First-principles data

Compound & Symmetry & System & Functional & Substitution energy [eV] \\
\hline
hafnium zirconium titanium oxide (HfZr$_{2}$TiO$_{8}$) & Fmm2 & S incorporated on the O sublattice ($\mathrm{S_{O}}$) (4-fold site), on 1 of 16 sublattice sites & r²SCAN & 4.3 \\